At the r2SCAN on HSE06 geometries level, a Ge atom occupying a Si lattice site (Ge_Si) in alpha-quartz SiO2 (charge -1, spin 1/2, about C1 symmetry, nucleus: O with 1 Si at 1.59 Å and 1 Ge at 1.80 Å, 1.8 Å from the atom with the most spin) (remark: a lower, rearranged state exists) shows a quadrupole coupling eQVzz/h of ¹⁷O of -5.55 MHz and a net spin on the atom (in its Voronoi cell) of 0.029 electrons. According to r2SCAN on HSE06 geometries, a Mo atom occupying a Hf lattice site (Mo_Hf) in monoclinic HfO2 in P21/c (charge 0, spin 1, about C1 symmetry, nucleus: O with 1 Mo at 2.13 Å and 3 Hf at 2.14 to 2.25 Å, 2.13 Å from the atom with the most spin) has a quadrupole coupling eQVzz/h of ¹⁷O of -2.12 MHz and a net spin on the atom (in its Voronoi cell) of 0.045 electrons. At the r2SCAN on HSE06 geometries level, a Sb atom occupying an Al lattice site (Sb_Al) in α-Al2O3 in R-3c (charge -3, spin 1/2, about C1 symmetry, nucleus: O with 4 Al at 1.86 to 2.06 Å, 2.92 Å from the atom with the most spin) (remark: this charge is never the stable one) shows a quadrupole coupling eQVzz/h of ¹⁷O of 3.32 MHz and a net spin on the atom (in its Voronoi cell) of 0.046 electrons.